r2SCAN+rVV10 gives the band of the bend of NH bonded to two Si (the higher in wavenumber of 2 such; 2 modes per cell) at the reacting site after the step N-H* + SiMe2(NMe2)2 → N-SiMe(NMe2)2* + CH4 on β-Si3N4(0001) with 6.0 NH2/nm² and 6.0 NH/nm² (1.5 nm² surface cell) (remark: such values missed their lab check in r2SCAN+rVV10; the product may have lower forms) a harmonic wavenumber of the lowest mode in the band of 1197 1/cm, a ν̃_harm of the band's highest-wavenumber component of 1231 1/cm, an ω_harm for an E-field along the surface normal of 1211 1/cm and a harmonic frequency ω as probed by a surface-parallel IR field of 1206 1/cm.